Calculated properties

pristine Ru(0001), reaction Ru(EtCp)2 → C14H17Ru* + H* (by C-H scission; Ru(EtCp)2 = bis(ethylcyclopentadienyl)ruthenium) at a full inhibitor layer of thiophene (bound by thiophene → C4H4S*; 2.5 per nm²), surface cell area 1.57 nm², p = 10 Pa / transition-state theory on r2SCAN+rVV10 (remark: not checked against measurements; assumes that the H is carried off; with estimated vibrations) / log10(net TOF / s⁻¹) at 150 °C, without competing reactions 1.8 / log10(net TOF / s⁻¹) at 250 °C, without competing reactions 1.1 / log10(net TOF / s⁻¹) at 350 °C, without competing reactions 0.7
gaseous Sc(OH), name: hydroxoscandium / ωB97X-D3(BJ) / q_Hirshfeld(Sc) 0.24 e / q_Hirshfeld(OH) -0.24 e